| Crystal | Method | Result |
|---|---|---|
| gaseous [Ge(NEt2)2]2 | PBE0-D3(BJ) | shortest Ge-N bond length (center to ligand) 1.870 Å; largest Ge-N separation between central Ge and a ligand N 2.117 Å; intrinsic atomic orbital (IAO) charge of the central Ge atom 0.48 e; central-atom Ge charge from Bader charge analysis 1.11 e; r(M···M) between the two central atoms 3.154 Å |
| gaseous Ge(NMe2)3(OiPr) | PBE0-D3(BJ) | shortest Ge-N bond length (center to ligand) 1.811 Å; largest Ge-N separation between central Ge and a ligand N 1.827 Å; R(Ge-O), central atom-ligand 1.774 Å; intrinsic atomic orbital (IAO) charge of the central Ge atom 1.39 e; central-atom Ge charge from Bader charge analysis 2.27 e |